r2SCAN predicts that TaVW₄Ga₂ [P-4m2] has a total magnetic moment per atom of 0.00 μB per atom. r2SCAN predicts that MnZnSn₂As₄ [I-4] has a formation energy from the elements of -0.24 eV/atom. r2SCAN gives LuSF [P4/nmm] a total magnetic moment per atom of 0.00 μB per atom. r2SCAN gives CeAg₂Al₅ [Immm] a formation energy from the elements of -0.24 eV/atom. HSE06 predicts that CsTlOF2 [Cmc21] has a calculated VBM–CBM gap of 3.66 eV. r2SCAN+rVV10 gives HgSeS₂ [P-42₁m] (remark: the crystal is unstable) an energy released on O₂ uptake of 3.65 eV per molecule. r2SCAN+U predicts that CoF₃ [I4/m] has a total magnetic moment per atom of 0.00 μB per atom. r2SCAN gives CaMgSe₂ [R-3m] a formation energy from the elements of -1.87 eV/atom.